Computed values

- Ca$_2$Pt$_6$Si$_3$ [No. 189]: DFT (r2SCAN) volume per atom 17.6 Å^3/atom
- Ba4SbAsO [I4mm]: DFT (r2SCAN) formation energy -1.79 eV/atom
- ordered ZnGeSb$_{1.5}$P$_{0.5}$ [No. 5]: DFT (r2SCAN) shear modulus 36 GPa, Young's modulus E 90 GPa
- V$_3$C$_2$ [No. 71]: DFT (r2SCAN) maximum local moment m$_{max}$ 0.43 μ_B, saturation magnetic polarisation J$_s$ 0.00 T, magnitude of the spin polarization at the Fermi level 0.00 %, energy of the lowest non-ferromagnetic order relative to the ferromagnetic state -23 meV per magnetic atom